DFT results

With r2SCAN+rVV10, we obtain for a Cl atom (bonded to S; accepting an H bond from O; one of 2 alike) of intact adsorbed SOCl2 on HfO2 (amorphous, 6.7 surface OH per nm²) (coverage 0.84 per nm²) (remark: one small patch, and a learned potential made the glass; at best metastable, as a reacted form is lower) a Cl-S bond distance of 2.16 angstrom, a H-to-acceptor distance in the hydrogen bond received from oxygen of 2.39 angstrom and a Δz above the uppermost heavy atom of the adsorbate-free surface of 0.9 angstrom.